First-principles data

Task: estimate the DFT-r2SCAN result for Pb5Si7 in P3m1, no. 156.
Answer: E_form 0.40 eV per atom

Task: estimate the rev-vdW-DF2 result for Mo2SSeTe2 in R3m, no. 160 (+2.4% (0001) biaxial strain, out-of-plane dimension fixed).
Answer: calculated bandgap 0.15 eV

Q: What does DFT-r2SCAN give for Fe2CuAgO4 in P-6m2, no. 187 (remark: doubtful: it relaxed to a cell whose proportions differ from the given one's by over 8%)?
A: The second-order elastic constant C44 is 14.20 GPa, the largest on-site spin moment is 4.053 μB and the ν_H is 0.373.

Q: What does DFT-r2SCAN give for HgTe in P3221, no. 154 ((11-20) in-plane biaxial strain of +1%)?
A: The ΔE vs. the undeformed cell is 0.691 meV per atom and the mean in-plane stress σ_∥ (positive = tensile) is 0.323 GPa.